DFT results

Within HSE06 ΔSCF on r²SCAN geometries, F on O's site next to a vacancy of O in Si2N2O (Cmc21) (charge -1, atom: N with 3 Si at 1.72 to 1.93 Å, 2.6 Å from the defect) (remark: such values missed their lab check) is found to have a N 1s XPS chemical shift relative to the defect-free host of -1.46 eV.
the reaction AlH(CH3)2Cl* + TiCl3* → Ti(CH3)Cl3* + AlH(CH3)Cl* on Al-terminated γ-TiAl(110) was studied in rev-vdW-DF2 (remark: this method puts whole depositions too far uphill; a bond is so stretched that an adsorbate may be little more than its pieces), where its reaction energy with each species adsorbed separately equals -0.42 eV.
Within one-shot HSE06 on r²SCAN+rVV10 orbitals and geometries, an isolated Al<sub>2</sub>O<sub>3</sub>(001) slab of 6 cation layers built from the θ phase (C2/m) (indexed on a 11.8 × 2.9 × 5.6 Å cell, 2×1 cell, with 3 HF taken up on each face per 34 Å² cell) (remark: not checked against measurements) is found to have an E<sub>surf</sub> (mean of both faces, relative to the crystal and free HF at 0 K) of -0.99 J m-2, a 0 K formation energy E<sub>f</sub> relative to bulk corundum (R-3c) and HF(g) of -131.7 meV per cation, an energy of the crystal that it was cut from relative to the bulk α (corundum, R-3c) phase of 45.1 meV per cation and an average adsorption energy E<sub>ads</sub> per HF molecule, referenced to the clean slab (negative if favourable) of -2.379 eV.
Within PBEsol, Mo_W at the 1/2⟨111⟩ screw dislocation in W (Im-3m) (Burgers vector 1/2⟨111⟩, line along ⟨111⟩, one defect per 8.2 Å of line) is found to have a d<sub>NN</sub>(Mo) at the dislocation core of 2.66 Å, a net charge of Mo at the dislocation core from Löwdin population analysis of 0.12 e, a distance of the lowest-energy site from the dislocation core centre of 1.5 Å and a ΔV/V (Voronoi) of its most favorable site in the clean core of 3.4 %.
Within rev-vdW-DF2, substitutional S at a top-layer Al site of the Al/Ir-terminated IrAl(110) surface (S relaxes off the site) is found to have a z(S) − z(top atoms of clean surface) of 0.91 Å, an off-site relaxation distance of sulfur of 1.38 Å, a distance from the sulfur atom to its nearest aluminum neighbor of 2.35 Å, a distance from the sulfur atom to its nearest iridium neighbor of 2.41 Å, a net Bader charge of S of -0.64 e and a maximal displacement magnitude among host atoms of 0.20 Å.
Within PBEsol + spin-orbit coupling + Landauer transport, the asymmetric [111] tilt grain boundary in fcc Ir with misorientation angle 49.1° and boundary planes (0 1 -1)/(-4 5 -1) (remark: the same calculation in r2SCAN missed its lab check; a form of nearly equal energy has another resistance) is found to have a specific resistance of 0.610 fΩ m², a mean reflection coefficient for electrons arriving from the (0 1 -1) grain of 53.4 %, a mean reflection coefficient for electrons arriving from the (-4 5 -1) grain of 54.6 % and a ballistic Landauer conductance per unit area of 0.8856 ×10¹⁵ S/m².
An In atom (bonded to 5 O; 3.83 Å from the defect) at an O vacancy holding two H (charge +2; as one H on metal and a hydroxyl; the missing O was bonded to 3 In and 1 Zn; nearest metals Zn at 1.9 Å, In at 2.0 Å, In at 2.3 Å, In at 2.9 Å and Zn at 3.7 Å) in amorphous In-Ga-Zn-O (In:Ga:Zn = 1:1:2) was studied in r2SCAN (remark: such values missed their lab check, which had only other elements; a learned potential made the glass), where its ¹¹⁵In NQCC (C_Q) equals 179 MHz and its EFG asymmetry parameter η equals 0.62.
The reaction [C5H14NSi]* + GaMe3 → Me* + [C5H14NSi]GaMe2* (GaMe3 = trimethylgallium) at a full inhibitor layer of (dimethylamino)trimethylsilane (bound by SiMe3(NMe2) → SiC5H14N* + ½ H2; 2.0 per nm²) on bare Mo(110) (1.54 nm² cell) was studied in r²SCAN+rVV10 (remark: not checked against measurements), where its reaction energy from the separated reactants to the adsorbed products equals 0.15 eV.
An Y-for-Ga substitution (Y<sub>Ga</sub>) in hexagonal GaN (neutral, 1e20 defects/cm³) was studied in PBEsol (partly with r²SCAN force constants) + T-matrix and Boltzmann transport (remark: the same calculation in r2SCAN missed its lab check; from a small supercell, whose images affect the defect strongly), where its ⟨τ<sub>ph</sub>-def⁻¹⟩ at 1 THz (IFC perturbation only) equals 0.18 ns⁻¹, its ⟨τ<sub>ph</sub>-def⁻¹⟩ at 1.5 THz (IFC perturbation only) equals 1.0 ns⁻¹, its ⟨τ<sub>ph</sub>-def⁻¹⟩ at 2 THz (IFC perturbation only) equals 4.0 ns⁻¹, its ⟨τ<sub>ph</sub>-def⁻¹⟩ at 3 THz (IFC perturbation only) equals 55 ns⁻¹, its ⟨τ<sub>ph</sub>-def⁻¹⟩ at 4 THz (IFC perturbation only) equals 73 ns⁻¹ and its ⟨τ<sub>ph</sub>-def⁻¹⟩ at 6 THz (IFC perturbation only) equals 18 ns⁻¹.
Within r²SCAN+rVV10, the reaction O-H* + Mo(cht)(CO)3 → O-Mo(CO)3(cht·H)* (Mo(cht)(CO)3 = tricarbonyl(cycloheptatriene)molybdenum) at a full inhibitor layer of acetic acid (bound by AcOH + OH* → C2H3O2* + H2O; 3.4 per nm²), less one molecule per cell, on amorphous SiO2 with 4.1 OH per nm² (1.45 nm² cell) (remark: one patch of a glass that a learned potential made; the slab has a lower form) is found to have a d<sub>TS</sub>(H–C), reacting atoms of 1.37 Å, a d<sub>TS</sub>(Mo–O), reacting atoms of 2.24 Å, a d<sub>TS</sub>(O–H), reacting atoms of 1.21 Å and a d<sub>TS</sub>(Mo–C), reacting atoms of 3.31 Å.
Interstitial As in monoclinic ZrO2 (P21/c) (in the lowest form on its migration path) was studied in PBEsol (remark: not checked against measurements), where its ΔV<sub>rel</sub> (q = -1, E<sub>F</sub> = E<sub>V</sub>) equals 12.2 Å³ and its relaxation volume at charge -1, Fermi level at the bottom of the conduction band equals 11.2 Å³.
Within HSE06, an Au-for-Zn substitution (Au<sub>Zn</sub>) in wurtzite ZnO (P6<sub>3</sub>mc) (charge +2, spin 1/2, about Cs symmetry, nucleus: Zn with 4 O at 1.94 to 2.01 Å, 2.01 Å from the atom with the most spin, mean of 2 alike) is found to have a C<sub>Q</sub>(⁶⁷Zn) of 16.4 MHz, an EFG asymmetry parameter η of 0.17, a N↑ − N↓ in the atom's Voronoi cell of 0.008 electrons, a net s-electron spin within the atom's projector augmented-wave sphere of -0.004 electrons, a site-projected net spin of p character (PAW sphere) of -0.002 electrons and a d-projected spin magnetization within the atom's PAW sphere of 0.015 electrons.
Within r2SCAN, Fe migration by the interstitial mechanism in 4H-SiC (P63mc) (path: the lowest for long-range travel within one plane, charge 0) (remark: a rival form or path lies close; the supercell may bias an open shell's anisotropy; not checked against measurements) is found to have a slope of migration energy vs. tensile biaxial strain in the (001) plane of -97 meV/%, a smallest signed change in migration barrier per unit tensile strain over all orientations, uniaxial stress along [100] of -110 meV/% and an upper limit over orientations of the slope of hopping barrier versus tensile strain, uniaxial loading along [100] of 25 meV/%.
Within PBEsol, an adsorbed manganese cluster of 4 atoms on the clean Ti-terminated TiN(111) surface (lowest flat-lying form) (remark: the slab's magnetism may be an artefact) is found to have a shortest Mn-Mn bond length in the cluster of 2.58 Å, a d<sub>min</sub> to surface Ti of 2.53 Å, a Σq_Bader over the cluster atoms of -1.82 e, a Hirshfeld net spin population N↑ − N↓ of the cluster of 14.1 Bohr magnetons and an energy to detach the cluster from the support with its shape held frozen (positive if bound) of 10.60 eV.
Within optB88-vdW//rev-vdW-DF2, the decomposition of adsorbed Si<sub>3</sub>H<sub>8</sub> to adsorbed SiH<sub>3</sub>SiHSiH<sub>3</sub> and adsorbed H on the silicon-terminated (10-11) face of hexagonal MoSi<sub>2</sub> (remark: not checked against measurements) is found to have a reaction energy with each species adsorbed separately of -1.01 eV.
The reaction AsH3(g) → AsH2* + H* (dissociative adsorption) at the two atoms of one dimer (bare Ge and bare Ge) on clean Ge(001)-2×1, strained by −1.5% in its plane (2.48 nm² cell) was studied in r²SCAN+rVV10, where its zero-point vibrational energy (ZPVE) correction to the barrier height, measured from the adsorbed state equals -0.09 eV, its zero-point correction to E<sub>TS</sub>, with the separated reactants as the zero of energy equals -0.03 eV, its change in the pre-reaction adsorption energy on including ZPE equals 0.06 eV and its zero-point energy correction to the reaction energy from the separated reactants to the product equals 0.04 eV.
Mo4 cluster adsorbed on monolayer MoS<sub>2</sub> (lowest heaped or upright form) was studied in r²SCAN+rVV10, where its shortest Mo-Mo bond length in the cluster equals 2.15 Å, its d<sub>min</sub> to surface S equals 2.28 Å, its Σq_Bader over the cluster atoms equals 1.57 e, its Hirshfeld net spin population N↑ − N↓ of the cluster equals 0.0 Bohr magnetons and its energy to detach the cluster from the support with its shape held frozen (positive if bound) equals 5.44 eV.
Within ωB97M-V without VV10//ωB97X-D3(BJ), gaseous WF4(OH) (name: tetrafluoro(hydroxo)tungsten) is found to have a dipole moment μ of 1.31 D.
Within PBE0-D3(BJ)//ωB97X-D3(BJ), Cl⁻ production by DEA to gas-phase MoClI with MoI as the neutral fragment (remark: not checked against measurements) is found to have an E<sub>th</sub> (thermochemical, 0 K) of 0.29 eV.
H2 adsorbed on a full inhibitor layer of hexafluoroacetylacetone (enol) (bound by Hhfac + NH2* → C5HO2F6* + NH3; 1.7 per nm²) on amorphous Si<sub>3</sub>N<sub>4</sub>, surface groups: 4.3 NH<sub>2</sub>/nm² + 4.3 NH/nm² (1.16 nm² cell) was studied in transition-state theory on r²SCAN+rVV10 (remark: this method missed its lab check on layers' densities and losses; one patch of a glass that a learned potential made; the slab has a lower form), where its log10 of the attempt frequency for molecular desorption in s⁻¹ at 250 °C equals 12.0, its log10 of the rate coefficient for molecular desorption in s⁻¹ at 150 °C equals 12.4, its log10 of the rate coefficient for molecular desorption in s⁻¹ at 250 °C equals 12.3, its log10 of the rate coefficient for molecular desorption in s⁻¹ at 350 °C equals 12.3 and its log10 of the rate coefficient for molecular desorption in s⁻¹ at 450 °C equals 12.2.
Within transition-state theory on optB88-vdW//r²SCAN+rVV10, the reaction O-H* + MoO2Cl2 → O-MoO2Cl* + HCl at a full inhibitor layer of acetic acid (bound by AcOH + OH* → C2H3O2* + H2O; 3.4 per nm²) on a-WO<sub>3</sub> surface (4.1 OH nm⁻²) representing the native oxide of tungsten (1.46 nm² cell, gas at 10 Pa) (remark: not checked against measurements; an unconfirmed saddle; one patch of a glass that a learned potential made; with estimated vibrations) is found to have a k<sub>B</sub> T² d ln k/dT for the reaction from the adsorbed state at 400 °C of 1.49 eV, a base-10 logarithm of the unimolecular rate constant from the adsorbed state in s⁻¹ at 400 °C of 2.1, a lg(k<sub>rev</sub>/s⁻¹), T = 400 °C of 8.0 and a log10 of the fraction of impinging molecules that react at 400 °C of -9.0.
2H-MoSe2 (P63/mmc) with Nb on 4.17% of the Mo sites (6.7×10²⁰ cm⁻³) (bulk layered crystal, periodic array of neutral dopants, at the undoped r2SCAN+rVV10 lattice, no spin-orbit coupling) was studied in HSE06 on r²SCAN+rVV10 geometries (remark: this method missed its lab check), where its calculated Δ(E<sub>C</sub> − E<sub>V</sub>) on doping for the host-like band edges equals -0.066 eV.
Within PBEsol on HSE06 geometries, a Ge-site vacancy (V<sub>Ge</sub>) in rutile GeO<sub>2</sub> (P4<sub>2</sub>/mnm) (charge -2, spin 1, about Ci symmetry, nucleus: Ge with 6 O at 1.74 to 1.96 Å, 1.9 Å from the atom with the most spin, mean of 2 alike) is found to have a nuclear quadrupole coupling constant C<sub>Q</sub> of ⁷³Ge of 29.4 MHz and a N↑ − N↓ in the atom's Voronoi cell of -0.006 electrons.
A Mn-for-Al substitution (Mn<sub>Al</sub>) in TiAlN<sub>2</sub> (I4<sub>1</sub>/amd) (an ordered alloy) was studied in optB86b-vdW on r²SCAN geometries (remark: not checked against measurements), where its defect formation energy of dissolved Mn, chemical potentials fixed by bulk Mn and bulk Al equals 1.83 eV.
layered hexagonal (held flat) AlN with Zn on 16.7% of the cation sites and Ti on 16.7% of the cation sites (stress-free, one quasi-random Al32Zn8Ti8N48 cell) was studied in r²SCAN+rVV10, where its mean Bader charge on Al atoms equals 2.52 e, its mean Bader charge on Zn atoms equals 1.16 e, its mean Bader charge on Ti atoms equals 2.06 e and its mean Bader charge on N atoms equals -2.22 e.
The reaction Si-C + NH3 → Si-NH2 + H-C of one molecule with one Si-C bond in hydrogenated amorphous silicon carbonitride (SiCN:H) with 39% H (modelled as Si36N22C28H54) (at one 1.92 Å bond picked for a low transition state, with the attacked Si bonded to 2 N and 2 C, and the leaving C to 1 H and 3 Si at angles of 93°, 102° and 146° to the bond) was studied in transition-state theory on r²SCAN+rVV10 (remark: not checked against measurements; the glass is a bond-switching model; may be several orders of magnitude too high; no tunnelling or back reaction), where its log10 of the first-order rate constant in s⁻¹ at 25 °C for a molecule adjacent to the bond equals -9.2 and its reaction rate per bond at 25 °C in equilibrium with a gas reservoir at 1 bar (log10 of the value in s⁻¹) equals -9.2.
The ligand transfer F* + Si(CH3)4 → CH3* + SiF(CH3)3, which hands CH3 to a top La atom (originally bonded to 9 F) on LaF3(0001) (1.33 nm² cell) was studied in ωB97M-V//r²SCAN+rVV10 (remark: not checked against measurements; includes a rearrangement after desorption; other bonds change too), where its energy of the desorbed gaseous product relative to its adsorbed state equals 0.05 eV.
The reaction O-H* + AlMe2(OiPr) → O-AlMe2* + iPrOH (AlMe2(OiPr) = isopropoxodimethylaluminium) on Cu<sub>2</sub>O(100) with 5.6 bridging OH/nm² (model of native copper oxide) (1.43 nm² cell, gas at 10 Pa) was studied in transition-state theory on HSE06-D3(BJ)//r²SCAN+rVV10 (remark: r2SCAN+rVV10 missed its lab check on sticking probabilities), where its lg(k<sub>rev</sub>/s⁻¹), T = 250 °C equals 6.8 and its log10 of the fraction of impinging molecules that react at 250 °C equals 0.0.
Within transition-state theory on r²SCAN-D4//PBE0-D3(BJ), the gas-phase reaction ReO3Me + NH3 → ReO3(NH2) + CH4 (remark: not checked against measurements; the barrier from the reactants' complex may be much higher) is found to have a log10 of the reaction frequency per molecule (s⁻¹) in 100 Pa of co-reactant at 200 °C of -13.3, a log10 of the reaction frequency per molecule (s⁻¹) in 100 Pa of co-reactant at 300 °C of -10.5 and a log10 of the reaction frequency per molecule (s⁻¹) in 100 Pa of co-reactant at 400 °C of -8.5.
H adatoms on the Ni-terminated (100) surface of δ-Ni<sub>2</sub>Si (axes b < a < c) (1.05 nm² cell) was studied in RPBE//rev-vdW-DF2 (remark: not checked against measurements; at best metastable in rev-vdW-DF2), where its mean energy of formation per adsorbate from H<sub>2</sub>(g) at 15.3 per nm² equals 0.01 eV.
Within optB86b-vdW, an antiparallel bilayer of WSe2 in AbA BaB stacking (sites lettered from the bottom, anions in capitals) (remark: not checked against measurements) is found to have a valence band maximum with respect to the top-surface vacuum level of -5.200 eV and a conduction band minimum relative to the top vacuum level of -3.854 eV.
Within r2SCAN, a free-standing 0.75 nm diameter [111] nanowire of Ta (Im-3m) (7 atoms per repeat) (remark: magnetic here, unlike the bulk, perhaps spuriously; functionals differ widely on its moments) is found to have a Fermi-level DOS per atom of 1.00 states/(eV atom).